Calculated properties

rev-vdW-DF2 run on NbV2Si6 (C222) finished: density of electronic states g(E) within roughly 0.2 eV on either side of the Fermi level = 0.516 states/eV per atom
r²SCAN run on Sn3Bi2 (Pn-3m, #224) (remark: doubtful) finished: density of electronic states g(E) within roughly 0.2 eV on either side of the Fermi level = 0.291 states/eV per atom
PBEsol run on RuPd (P4/mmm, #123) finished: density of electronic states g(E) within roughly 0.2 eV on either side of the Fermi level = 1.478 states/eV per atom, average electron speed at the Fermi level = 4.104 10⁵ m/s
r²SCAN run on PtPdSi2 (P21) finished: density of electronic states g(E) within roughly 0.2 eV on either side of the Fermi level = 0.239 states/eV per atom
PBEsol run on Hf3Ti3C4 (P3m1, #156) (remark: doubtful) finished: density of electronic states g(E) within roughly 0.2 eV on either side of the Fermi level = 0.279 states/eV per atom
LDA run on IrPtCoAl3 (P4mm, #99), ε_[100] = -0.8%, uniaxial finished: density of electronic states g(E) within roughly 0.2 eV on either side of the Fermi level = 0.362 states/eV per atom
LDA run on WC-type MoN, ε_[1-100] = -2%, uniaxial finished: density of electronic states g(E) within roughly 0.2 eV on either side of the Fermi level = 0.518 states/eV per atom, average electron speed at the Fermi level = 6.578 10⁵ m/s, ΔE vs. the undeformed cell = 7.318 meV per atom, stress along the uniaxial loading direction (positive for tension) = -12.09 GPa
PBE run on Fe2Pt3Ni3 (P4mm, #99), biaxial ε∥ = +2%, (001) plane finished: density of electronic states g(E) within roughly 0.2 eV on either side of the Fermi level = 0.863 states/eV per atom, spin polarisation near the Fermi level = -52.66 %, highest spin moment of any atom = 3.168 μB